ordered AlSe0.5S0.5 [No. 187]
functional: SevenNet-l3i5+D3(BJ) (machine-learned potential)
volume: 23 Å³ per atom